DFT results

Calculations on the (010) surface of TiVO4 (space group Pc) (13.7 Å film) with GGA-PBE yield a net moment of 0.17 μB per atom.
With PBE+D3(BJ), we obtain for a (001)-oriented surface of rock salt aluminum arsenide (space group No. 225) (d_slab = 8.0 Å) a work function of 4.79 eV.
Calculations on GaBSb2 (space group No. 160) with GGA-PBEsol (remark: doubtful) yield a density of states within about 0.2 eV of the Fermi level of 0.066 states/eV per atom.
With GGA-PBEsol, we obtain for copper chromium diselenide (space group No. 160) a density of states within about 0.2 eV of the Fermi level of 0.174 states/eV per atom, a mean Fermi velocity of 1.901 10⁵ m/s, a spin polarisation near the Fermi level of 84.12 % and a largest spin moment on one atom of 2.927 μB.
With SevenNet-l3i5 (machine-learned potential), we obtain for potassium hexachlorotungstate(IV) (space group No. 225) a volume of 28.4 Å³ per atom.
Calculations on a neutral interstitial O atom (O_i) in zinc telluride (32-site supercell) with LDA yield a calculated widest gap near the Fermi level of 0.947 eV and a calculated gap between filled and empty levels of 0.947 eV. In the lab, undoped ZnTe (F-43m) shows a band gap of 2.26 eV (298 K).
Calculations on a (11-20)-oriented surface of SnGe2SeTe2 (space group No. 156) (d_slab = 6.4 Å) with rSCAN (remark: doubtful: the cell's symmetry or starting geometry may have kept it from a lower structure) yield a calculated smallest direct gap of 1.000 eV.
Calculations on a (001)-oriented surface of silver (d_slab = 10.3 Å) with r²SCAN yield a surface energy of 0.99 J/m². In the lab, Ag (Fm-3m) shows a mean surface energy of 1.1 J/m² (at the melting point).
Calculations on a (100)-oriented surface of Ni3Sn (space group No. 59) (d_slab = 6.3 Å) with GGA-PBEsol (remark: doubtful) yield a density of states within about 0.2 eV of the Fermi level of 1.129 states/eV per atom.
With SevenNet-0 (machine-learned potential), we obtain for Au substituting for Mn in L12 MnPt3 (space group Pm-3m) (1 in 8) a substitution energy of 1.64 eV.
Calculations on In3Ga2P3As2 (space group No. 44) with PET-OMAD-S (machine-learned potential) yield a lowest optical phonon at the zone centre (negative if imaginary) of 42.86 cm⁻¹.
Calculations on a 2D form of 1T-hafnium disulfide (4-layer slab) with HSE yield a calculated band gap of 1.88 eV. When HfS2 (P-3m1) is measured, the band gap is 1.96 eV (n-type).
With revPBE, we obtain for a (11-20)-oriented surface of Ag2ClBr (space group No. 166) (d_slab = 8.1 Å) an electron affinity of 4.42 eV.
Calculations on a neutral Ge-on-Sn antisite (site 1 of 2) in Sn2Ge3Si3 (space group Pm) (32-atom cell, from the pure elements) with SevenNet-0 (machine-learned potential) yield a defect formation energy of -0.31 eV.
With HSE06@PBE, we obtain for a (001)-oriented surface of cerussite (lead carbonate) (space group No. 62) (d_slab = 12.8 Å) a calculated band gap of 5.00 eV. Experiment gives bulk PbCO3 (Pnma) a band gap of 4.4 eV.
With GGA-PBEsol, we obtain for the (11-20) surface of TaNbCN (space group P3m1) (7.5 Å film) a density of states within about 0.2 eV of the Fermi level of 0.659 states/eV per atom.
Calculations on a neutral H vacancy (site 1 of 2) in H2Mg2SiO5 (space group Cm) (40-atom cell) with GGA-PBEsol (remark: doubtful: a label or description may not fit the structure that was computed) yield a largest spin moment on one atom of 0.573 μB.
Calculations on a (11-20)-oriented surface of Ga2BAs3 (space group No. 156) (d_slab = 7.7 Å) with GGA-PBE yield a calculated smallest direct gap of 1.052 eV.
Calculations on Se substituting for Te in TaTe2 (space group P63/mmc) (1 in 16) with SevenNet-0 (machine-learned potential) (remark: doubtful: it includes the strain energy of another functional's geometry) yield a substitution energy of -0.69 eV.
Calculations on a neutral S vacancy (V_S) in In2CS (space group No. 160) (28-atom supercell, referenced to the pure elements) with SevenNet-0+D3(BJ) (machine-learned potential) yield a defect formation energy of 2.29 eV.
With PBE+D3(BJ), we obtain for a neutral Se vacancy (V_Se) (site 4 of 4) in MoSSe (space group No. 156) (36-atom supercell, referenced to the pure elements) a defect formation energy of 2.84 eV.
Calculations on a (11-20)-oriented surface of TaNbC2 (space group No. 187) (d_slab = 9.2 Å) with RPBE (remark: doubtful: it includes the strain energy of another functional's geometry) yield a surface energy of 2.06 J/m².
With AM05, we obtain for Cs2SiCl6 (space group Fm-3m) a mean electron mass of 0.70 electron masses.
Calculations on Au3CuSn4 (space group No. 10) with PET-OMAD-S (machine-learned potential) yield a shear modulus (Hill average) of 24.50 GPa, a Young's modulus (Hill average) of 67.07 GPa and a Poisson's ratio (Hill average) of 0.369.